DFT results

With HSEsol, we obtain for Sr3TiSiO7 (I4mm) a theoretical E_g of 3.2 eV.
Calculations on GaAs3Sb4Se4Te8 (Pm, No. 6) with HSE06+D3(BJ) (remark: doubtful: so small a gap may close between the k-points) yield a theoretical E_g of 0.0 eV.
With PBEsol+SOC, we obtain for VTaSiC3 (P3m1, No. 156) a theoretical E_g of 0.0 eV.
With r2SCAN, we obtain for V4CuNi3 (Fmm2) (+1.5% biaxial strain in the (001) plane, other dimensions held) a theoretical E_g of 0.0 eV.